{"compound": "ordered Sn0.1Si0.9", "space_group": "I-4, No. 82", "system": "on the lattice of GeSi9", "method": "PET-OMAD-S (machine-learned potential)", "remark": "without LO-TO splitting", "top zone-centre optical mode [cm^-1]": 519}
{"compound": "MgSnSe3", "space_group": "R-3, No. 148", "method": "PBEsol", "remark": "without LO-TO splitting", "top zone-centre optical mode [cm^-1]": 252}
{"compound": "ordered Cs1.5Rb0.5S", "space_group": "P-4m2, No. 115", "system": "at 1.5 GPa", "method": "r2SCAN", "remark": "without LO-TO splitting", "top zone-centre optical mode [cm^-1]": 194}
{"compound": "La2Hf2O5Se2", "space_group": "I4/mmm, No. 139", "method": "PBEsol", "remark": "without LO-TO splitting", "top zone-centre optical mode [cm^-1]": 849}